Compound  Symmetry  Case  Method  Remark  Static dielectric constant κ
LaPbO2Br  I4mm  +2% equibiaxial strain in (001)  GGA-PBEsol  -  22
Y3ScS8  P1  -  GGA-PBEsol  -  13
ordered Ga2S2Te0.5Se0.5  Imm2  at the lattice parameters of Al4S4TeSe  r²SCAN  -  8
NaSc2BiO6  R3  at a pressure of 8 GPa  r²SCAN  -  13
chalcopyrite ZnSiN2  -  (110) in-plane biaxial strain of +2%, no out-of-plane cell relaxation  GGA-PBEsol  -  10
Li2CdTiO4  I-4  -  r²SCAN+D3(BJ)  -  8
Na3PO4  I-42m  -  GGA-PBEsol  -  5
CaSWO6  P3  -  GGA-PBEsol  -  15
NaPbIrH6  P3m1  -  r²SCAN  -  26
YCuOSe  P4/nmm  -  GGA-PBEsol  -  19
LaLuCu2O2Se2  P4mm  -  GGA-PBEsol  doubtful  21
ScAlTa2O8  Cmmm  -  GGA-PBEsol  -  54
Ba2Y2O5  C2/m  under uniaxial strain of -1.5% in the [100] direction  r²SCAN  -  16
Ga3BP3As  Amm2  at the lattice parameters of Ga3BP3Sb  GGA-PBEsol  doubtful  14
Al2TeSe4  I4/m  -3% uniaxial strain along [110]  GGA-PBEsol  -  17
Sr2SeH2  I4/mmm  at the lattice parameters of Sr2TeH2  GGA-PBEsol  -  21
ordered FrCs1.5Rb0.5H3  Cm  -  r²SCAN  -  9
KCdBiCl6  P312  -  r²SCAN  -  9
SnSi5C6  P3m1  -  GGA-PBEsol  -  11
LiCuGa2Se4  I-4  under uniaxial strain of +1.5% in the [110] direction  GGA-PBEsol  doubtful  11
Lu2CN2O2  P63/mmc  at the lattice parameters of Y2CN2O2  GGA-PBEsol  -  13
CaCu2Te2  P-3m1  -  GGA-PBEsol  doubtful  16
ordered Ge0.125Si0.875C  F-43m  -  GGA-PBEsol  -  11
In2Al5P7  I-4m2  -  GGA-PBEsol  -  11